First-principles data

With r²SCAN, we obtain for Ta→Ni substitution (Ta in place of Ni) at the Σ3 (112)[1-10] symmetric tilt GB in CsCl-structure NiAl (substituted for the most compressed Ni atom, one solute atom per 0.80 nm² of grain boundary) (remark: not checked against measurements) a solute segregation energy, referenced to a substitutional site in bulk NiAl (negative values favour segregation) of 0.05 eV.